crystal & system & theory & internuclear distance between the most positively charged H and the O bonded to it [Å] & zero-point energy [kJ mol⁻¹] & Hf coordination number \\
\hline
[Hf(C$_{2}$H$_{4}$NO$_{2}$)$_{2}$(OH)$_{3}$]⁻ in aqueous solution & pentagonal bipyramidal, singlet, ligand bound by 2 amine N and 2 carboxyl O; ligand, in any protonation state: glycinate & B3LYP-D4/C-PCM with no outer waters & 0.965 & 464.6 & 7 \\